crystal  symmetry  theory  net magnetic moment [μB/atom]
Ni2Ca3Si4O14  C2/c, #15  r2SCAN+U  0.09
Am2(C2O4)3·6H2O  P-1, #2  r2SCAN+rVV10  0.16